DFT results

[LDA] Cu2AuGeTe4 (space group I-42m): density of states within about 0.4 eV of the Fermi energy = 0.428 states/eV per atom
[MVS] Zr6BiSb (space group Pm-3), neutral Bi interstitial, 32-atom cell: density of states within about 0.4 eV of the Fermi energy = 0.976 states/eV per atom
[r²SCAN] AlMgB4 (space group P6/mmm), substitutional Sn impurity at the Al site, 1 in 4: density of states within about 0.4 eV of the Fermi energy = 0.085 states/eV per atom
[optPBE-vdW] Hf2NbTe2 (space group I4/mmm), neutral Te-on-Hf antisite, 25-atom cell: density of states within about 0.4 eV of the Fermi energy = 0.521 states/eV per atom